Formula  Theory  Remark  Energy barrier for the surface reaction from the adsorbed initial state [eV]
reaction TaH(Cp)* → Ta(Cp)* + H* on Si-terminated TaSi2(10-12)  rev-vdW-DF2  this method missed its lab check  0.58